When Fe interstitial within a freestanding 2H-MoTe2 monolayer is calculated with DFT-HSE06 (remark: such sites, shapes and spins missed their lab check), the Bader charge of the Fe atom (charge -2) is 0.50 e.
We ran ωB97M-V without VV10//ωB97X-D3(BJ) on gaseous IrO2Cl (name: chlorodioxoiridium) (remark: not checked against measurements) and found that its mean static electronic polarizability is 8.27 Å³.
When the surface reaction CHCHCCO_ads → C2H2_ads + CCO_ads over Cu(111) is calculated with rev-vdW-DF2, the C-C distance in the transition state (breaking bond) is 2.06 Å, the magnitude of the transition state's imaginary frequency (rigid slab) is 360 cm-1, the net Bader charge on the adsorbate in the transition state is -0.92 e and the zero-point correction to the forward barrier is -0.07 eV.
When an adlayer of (CH3)3CN on the Al-terminated (110) surface of Al3Ta (1.86 nm² surface supercell) is calculated with RPBE//rev-vdW-DF2 (remark: not checked against measurements; the surface itself rearranges; at best metastable in rev-vdW-DF2; lies above a mixture of thinner and denser layers in rev-vdW-DF2; may be far too high, as forms that rebuild the surface were set aside), the mean formation energy per adsorbate (4.8 per nm², against CH4(g), NH3(g) and H2(g)) is 5.58 eV.
When the reaction Si-H* + SiH2I2 → Si-I* + SiH3I on Si(100)-(2×1):H with one H per dimer atom (1.18 nm² surface unit cell) is calculated with rev-vdW-DF2//r²SCAN+rVV10 (remark: r2SCAN+rVV10 missed its lab check on barriers), the activation barrier (from the adsorbed state) is 1.31 eV and the transition-state energy (relative to the separated reactants) is 0.93 eV.
We ran PBE0-D3(BJ)//ωB97X-D3(BJ) on the gas-phase dissociative ionization e⁻ + SiCl2(OtBu) → SiCl2⁺ + OtBu + 2 e⁻ (remark: not checked against measurements) and found that its thermochemical threshold energy at 0 K is 12.59 eV.
We ran DFT-HSE06 on the F-for-O substitution in amorphous In-Zn oxide with 5 In to every 1 Zn (O site, original bond lengths 1.93 Å (Zn), 2.10 Å (In), 2.14 Å (In)) (remark: a learned potential made the glass; not checked against measurements; one site in one model; the ion has left its site, so it's more like an interstitial near a neutral vacancy; includes a lasting rearrangement of the glass) and found that its transition level below conduction band (+1/-1) is -1.28 eV.
We ran r²SCAN+rVV10 on a 180° wall with an (100) wall plane in the polar o-phase (Pca2_1) of ZrO2 (with the tetragonal pattern kept and the polar layers in register) (remark: not checked against measurements) and found that its computed band gap (of a single domain, on the supercell's k-mesh) is 4.40 eV, its computed band gap (with the walls, on the supercell's k-mesh) is 4.33 eV, its valence band edge relative to a single domain's is 0.02 eV and its conduction band edge relative to a single domain's is -0.05 eV.
When the reaction Si-Si + H2 → Si-H + H-Si of one molecule with one Si-Si bond in hydrogenated amorphous SiC with 42 atomic percent hydrogen (simulated as Si40C44H60) (one scissile bond of 2.4 Å chosen for a low-energy transition state, 3 C and 1 Si around the attacked Si, 3 C and 1 Si around the leaving Si at 96°, 101° and 118° to the scissile bond) is calculated with r²SCAN+rVV10 (remark: not checked against measurements; the glass is a bond-switching model), the energy of the molecule beside the bond before it reacts (relative to the free gas and the empty glass) is -0.11 eV.
When the dissociation step *H2 → 2 *H on the (110) facet of CoSi2 terminated by both Co and Si is calculated with harmonic transition-state theory on rev-vdW-DF2 (remark: this method missed its lab check on barriers), the log10 of the forward rate constant in s⁻¹ (200 °C) is 12.0, the log10 of the forward rate constant in s⁻¹ (300 °C) is 12.3, the log10 of the forward rate constant in s⁻¹ (400 °C) is 12.5, the log10 of the backward rate constant in s⁻¹ (300 °C, per site at unit coverages) is 11.4 and the log10 of the reaction probability per collision from the gas (300 °C) is -0.1.
When SiI3* → SiI2* + I* on the Si-terminated Mo3Si(110) surface is calculated with rev-vdW-DF2 (remark: this method missed its lab check), the activation barrier from the adsorbed reactant is 0.16 eV.
When N on O's site in a stack of amorphous Al2O3 between Mo(110) electrodes with 6.2 more O per nm² (5.2 Å from the electrode's outer plane at interface 1, in the amorphous Al2O3, at a site bonded to 3 Al, 8.9×10¹³ per cm²) is calculated with LAK (remark: one site in one model; not checked against measurements), the formation energy at the electrode's Fermi level (against N2 molecules and O2 molecules) is 4.06 eV.